First-principles data

Calculations on Ir<sub>3</sub>SiGe [P2/m, no. 10] (superlattice with a 1 + 1 repeat) with DFT (r2SCAN) yield an avg. distance from Si to its 8 NNs of 2.510 angstrom and an avg. distance from Ge to its 8 NNs of 2.537 angstrom.